Calculated properties

Calculations on the indium gallium phosphide In2GaP3 (P3m1) (on the lattice of In2GaAs3) with DFT-r2SCAN yield an average nearest-neighbor distance of 2.541 angstrom and a mean bond length between the P site and its 4 nearest neighbours of 2.586 angstrom.
Calculations on t-hafnium(IV) oxide (-3.6% biaxial strain in the (100) plane, other dimensions held) with PET-MAD-S 1.6 (machine-learned potential) (remark: without LO-TO splitting) yield a highest optical phonon frequency at Γ of 733 cm-1. Measurements on unstrained HfO2 (monoclinic, P21/c) find a highest zone-centre phonon of 774 cm⁻¹ (highest Raman-active mode, Raman spectroscopy).
Calculations on 1T-WS2 (P-3m1) (at 0.5 GPa) with rev-vdW-DF2 yield a density of states N(E) averaged over approximately EF ± 0.2 eV of 0.377 states/eV per atom, an average Fermi velocity of 4.461 10⁵ m/s and a relative enthalpy ΔH vs. the R3m polymorph of 289.3 meV/atom.
Calculations on AlTaO4 (Cmmm) (at 9 GPa) with DFT (LDA) (remark: without LO-TO splitting) yield a highest optical phonon frequency at Γ of 900 cm-1.
Calculations on Hg7S5Se2 (R3m) with DFT-PBEsol yield a density ρ of 7.713 g/cc, an average nearest-neighbor distance of 2.569 angstrom, an a-axis lattice constant of 4.213 angstrom, a lattice parameter c of 72.38 angstrom and a mean bond length between the Hg site and its 4 nearest neighbours of 2.583 angstrom.
Calculations on ordered Hf0.5Ti0.5N (C2/m) (C2/m order) with DFT-PBEsol yield a formation enthalpy of -1.94 eV atom⁻¹.
With DFT-r2SCAN, we obtain for ScNi2O4 (P-1) a largest atomic spin magnetic moment of 0.600 Bohr magnetons.
Calculations on the magnesium zinc oxide Mg3Zn4O7 (R3m) with DFT-PBE yield a formation enthalpy of -1.95 eV atom⁻¹.